DFT results

r2SCAN+rVV10 run on CuZn₂AlSe₄ (110) surface in I4̄2m, no. 121 finished: surface energy = 0.60 J/m²